Simulation summary

RPBE predicts that ordered NiGe0.5Si0.5 (110) (space group Pmm2, orthorhombic) (6.9 Å thick film) has a density of states within about 0.2 eV of the Fermi energy of 0.374 states/eV per atom. RPBE predicts that Nb2CN (100) (space group C2/m, monoclinic) (6.7 Å thick film) has a density of states within about 0.2 eV of the Fermi energy of 0.452 states/eV per atom. r²SCAN predicts that PtSn4 (110) (space group Ccce, orthorhombic) (11.2 Å thick film) has a density of states within about 0.2 eV of the Fermi energy of 0.415 states/eV per atom. GGA-PBE predicts that NiAs-type TiS has a density of states within about 0.2 eV of the Fermi energy of 0.625 states/eV per atom. GGA-PBE predicts that PtNiAl2 (100) (space group P2_1, monoclinic) (4.7 Å thick film) has a density of states within about 0.2 eV of the Fermi energy of 0.556 states/eV per atom. LDA predicts that the (0001) surface of rhombohedral Bi (space group R-3m) (11.6 Å film) (remark: doubtful) has a density of states within about 0.2 eV of the Fermi energy of 0.090 states/eV per atom. GGA-PBE gives AgCuAu2Sn2 (100) (space group Immm, orthorhombic) (4.1 Å thick film) a density of states within about 0.2 eV of the Fermi energy of 0.345 states/eV per atom. revPBE gives B2 CoAl (110) (12.0 Å thick film) a density of states within about 0.2 eV of the Fermi energy of 0.501 states/eV per atom. GGA-PBEsol gives L12 Fe3Ga (space group Pm-3m, cubic) a density of states within about 0.2 eV of the Fermi energy of 0.528 states/eV per atom, an average v_F of 2.649 10⁵ m/s, a spin polarisation near the Fermi level of -5.42 % and a max. atomic spin moment m_s of 2.320 μB. Experiment gives Fe3Ga (Fm-3m) an ordered moment of 2.18 μB (for Fe, 298 K, site D). GGA-PBEsol gives L12-ordered Au3Cu (remark: doubtful) a density of states within about 0.2 eV of the Fermi energy of 0.319 states/eV per atom. GGA-PBE predicts that CuO (space group P4_2/mmc, tetragonal) has a density of states within about 0.2 eV of the Fermi energy of 0.563 states/eV per atom and an average v_F of 2.926 10⁵ m/s. GGA-PBEsol gives Co4Pd3 (space group C2/m, monoclinic) a density of states within about 0.2 eV of the Fermi energy of 0.926 states/eV per atom, a spin polarisation near the Fermi level of -68.90 % and a max. atomic spin moment m_s of 1.851 μB. r²SCAN predicts that TaWN2 (11-20) (space group P-6m2, hexagonal) (7.2 Å thick film) has a density of states within about 0.2 eV of the Fermi energy of 0.422 states/eV per atom. GGA-PBEsol predicts that the (001) surface of Co2Cu2Al (space group I4/mmm) (7.3 Å film) has a density of states within about 0.2 eV of the Fermi energy of 1.244 states/eV per atom, a spin polarisation near the Fermi level of -74.38 % and a max. atomic spin moment m_s of 0.762 μB. GGA-PBE predicts that a sheet of Ta2PdS6 (space group C2/m) (2 layers) (remark: doubtful: the k-mesh, or the interpolation on it, may be too coarse) has a density of states within about 0.2 eV of the Fermi energy of 0.144 states/eV per atom. GGA-PBE predicts that PdNiSi2 (001) (space group P2_1/m, monoclinic) (5.9 Å thick film) has a density of states within about 0.2 eV of the Fermi energy of 0.544 states/eV per atom.